Hf-Ir-Pd compound Hf₂IrPd in Cmcm, (001) slab, film 8.6 angstroms in thickness | r2SCAN+SOC | density of states N(E) averaged over approximately EF ± 0.2 eV 0.657 states/eV per atom
Hf₂TaC₂N in P3m1 | optB88-vdW | density of states N(E) averaged over approximately EF ± 0.2 eV 0.264 states/eV per atom
beryllium diphosphide (001) in P4₁2₁2, film 12.7 angstroms in thickness | HSEsol (remark: doubtful: it includes the strain energy of another functional's geometry) | specific surface energy 0.9 J/m^2
Pd-Cu-Zn compound PdCuZn₂ in P4/mmm, Pt_Pd, 1 out of 8 | PBEsol | substitution energy E_sub -0.1 eV
BaSr3O4 in Pm-3m, As substituting for O (next to 6 Sr), 1 in 16 | BEEF-vdW (remark: doubtful: differences from other cells or methods may come from unequal k-meshes, smearings or other settings) | largest single-site spin moment (m_max) 0.300 μ_B
Pd-Ag-Zn compound PdAg₄Zn₅ in P4/mmm | mTASK | density of states N(E) averaged over approximately EF ± 0.2 eV 0.263 states/eV per atom
Sc-Rh-Ga compound Sc₃RhGa₂ in P4/mmm, (110) slab, film 7.0 angstroms in thickness | r2SCAN | E_vac − EF 3.9 eV
Ti3GaN in P4/mbm | PET-OMat-S (machine-learned potential) | volume per atom 14 Å³/atom
Ba₂TiMnSe₆ (barium titanium manganese selenide) in P3̄m1, (101̄0) slab, film 12.0 angstroms in thickness | HSE06 (remark: not the ground state; doubtful) | CBM depth below vacuum 4.1 eV
Sc₃Mn₂IrGe₃ (scandium manganese iridium germanide) in Amm2 | vdW-DF-cx | density of states N(E) averaged over approximately EF ± 0.4 eV 0.697 states/eV per atom | spin polarisation near the Fermi level -27.16 % | largest single-site spin moment (m_max) 3.014 μ_B
Mg-Zn compound Mg₄Zn₃ in R3̄, Li_Mg (next to 8 Mg and 6 Zn), 1 out of 16 | r2SCAN+rVV10+SOC | substitution energy E_sub -0.5 eV
sodium monophosphide, (001)-oriented film, roughly 10 Å in thickness, outermost Na sites occupied by K | vdW-DF | ionization potential (IP) 1.3 eV
Co₄ZrNbGe₄ (cobalt zirconium niobium germanide) in Cmmm | PBEsol | volume per atom 14 Å³/atom
HgZnSTe in P2, Sb_Te (next to 1 Hg and 3 Zn), 1 out of 6 | SOGGA | calculated maximum bandgap in the neighbourhood of the Fermi energy 0.422 eV | calculated energy gap between occupied and unoccupied states 0.000 eV
Cs2KRbAs6 in Fmm2 | HSE06 | hole effective mass (harmonic mean over directions) 0.534 m_0
In₃Ga₂AlSb₆ (indium gallium aluminum antimonide) in Pm, As_Sb (next to 1 Ga and 3 In), 1 out of 12 | PBEsol | substitution energy E_sub -0.2 eV